First-principles data

r2SCAN meta-GGA gives He_i in cubic trinickel silicide [Pm-3m] (lowest-energy site, He coordinated by 3 Ni and 1 Si) a shortest He-Ni distance of 1.68 Å, a shortest He-Si distance of 2.14 Å and a distance of He from the nearest ideal Ni site of 1.44 Å. r2SCAN meta-GGA gives interstitial He diffusion in trigonal Ni2Al3 [P-3m1] (highest saddle point along the three-dimensional migration path, He adjacent to 2 Ni and 1 Al) a shortest He-Ni distance of 1.68 Å, a shortest He-Al distance of 1.90 Å, a distance of He from the nearest ideal Ni site of 1.40 Å and a length of He's hop of 4.87 Å.